{"formula": "4H-SiC", "case": "sulfur on the carbon site neighboring vanadium on the silicon site, 4H polytype, charge +2, spin 1/2, on the quasi-cubic site of C and the quasi-cubic site of Si, about Cs symmetry, nucleus: C with 4 Si at 1.86 to 1.89 Å, 4.01 Å from the atom with the most spin, mean of 2 alike", "xc": "HSE06", "isotropic ¹³C hyperfine coupling a [MHz]": 6.66, "axial ¹³C hyperfine coupling b (A∥ = a + 2b) [MHz]": 1.01, "net spin on the atom (in its Voronoi cell) [electrons]": 0.008, "net s spin on the atom (in its PAW sphere) [electrons]": 0.001, "net p spin on the atom (in its PAW sphere) [electrons]": 0.004}
{"formula": "cubic C", "sg": "Fd-3m", "case": "magnesium–vacancy pair, charge +1, spin 3/2, about C2h symmetry, nucleus: C with 3 C at 1.49 to 1.51 Å and 1 Mg at 2.10 Å, with the most spin, mean of 2 alike", "xc": "HSE06", "remark": "a state with opposed spins is lower; the ground state is unsure", "isotropic ¹³C hyperfine coupling a [MHz]": 45.1, "axial ¹³C hyperfine coupling b (A∥ = a + 2b) [MHz]": 19.2, "net spin on the atom (in its Voronoi cell) [electrons]": 0.505, "net s spin on the atom (in its PAW sphere) [electrons]": 0.029, "net p spin on the atom (in its PAW sphere) [electrons]": 0.309}